{"formula": "amorphous-phase InGaZnO4", "case": "O atom (bonded to 3 In and 1 Zn; 3.40 Å from the defect) at interstitial H (charge -1; as a hydroxyl; nearest metals In at 2.5 Å, Ga at 2.6 Å, Ga at 2.7 Å, In at 2.8 Å and Ga at 2.9 Å)", "xc": "DFT (r2SCAN)", "remark": "not checked against measurements; a learned potential made the glass; metals trap two of the electrons, and in HSE06 such forms are almost never as stable as charge +1; without the cell's charged background, about 0.2 eV higher per unit of positive charge; with the core hole its sign may differ", "initial-state contribution to the O 1s binding energy shift from the average over O atoms in the defect-free film [eV]": 0.48, "initial-state contribution to the O 1s binding energy shift, referenced to the same atom with no defect present [eV]": 0.29}